Calculated properties

- hexagonal TaSi2, (0001) facet, 6.6 Å slab: PET-OMAD-S (machine-learned potential) specific surface energy 2.28 J/m^2
- B3 AlP, (110) facet, 7.8 Å slab: PBEsol (remark: doubtful: it includes the strain energy of another functional's geometry) specific surface energy 0.98 J/m^2
- HfTi2N3 [P-3m1, no. 164], (10-10) facet, 5.3 Å slab: AM05 (remark: doubtful: it includes the strain energy of another functional's geometry) specific surface energy 3.03 J/m^2
- RuCuAl4 [I422, no. 97], (100) facet, 6.0 Å slab: PBE specific surface energy 1.61 J/m^2
- Fe2Co2PtNi [Amm2, no. 38], (010) facet, 7.3 Å slab: MACE-MPA-0 (machine-learned potential) specific surface energy 2.24 J/m^2
- NaYF4 [R-3m], (11-20) surface, 7.9 Å film: SCAN (remark: doubtful: it includes the strain energy of another functional's geometry) specific surface energy 0.58 J/m^2
- NiAg2Al3 [P4/mmm], (110) surface, 4.2 Å film: PBE specific surface energy 0.99 J/m^2
- Mn2Sb [P4/nmm], (100) surface, 3.9 Å film: SevenNet-l3i5 (machine-learned potential) (remark: not the ground state) specific surface energy 1.01 J/m^2